Calculated properties

Q: What does HSE06+D3 give for Cu2GeSe2S in Cmc21, #36?
A: The net magnetic moment is 0.00 μB per atom.

Task: estimate the DFT-r2SCAN result for Co2MnAl in Fm-3m, #225.
Answer: net magnetic moment 1.03 μB per atom
When it is measured, the saturation moment per atom is 1 μB.

Q: What does DFT-r2SCAN give for BaBiO(BO3) in Pna21, #33?
A: The net magnetic moment is 0.00 μB per atom.

Q: What does DFT-r2SCAN give for InPF6 in R-3m, #166?
A: The net magnetic moment is 0.00 μB per atom.

Q: What does r²SCAN+rVV10 give for RbBeBr3 in C2/m, #12?
A: The net magnetic moment is 0.00 μB per atom.

Q: What does r²SCANh give for Be16OSe8S7 in I-42m, #121?
A: The net magnetic moment is 0.00 μB per atom.

Q: What does DFT-r2SCAN give for Co16Ru47Zn in Cm, #8 (remark: the magnetic order is undecided)?
A: The net magnetic moment is 0.01 μB per atom.

Q: What does DFT-r2SCAN give for TmRuP in P-62m, #189 (remark: 4f moments left out)?
A: The net magnetic moment is 0.00 μB per atom.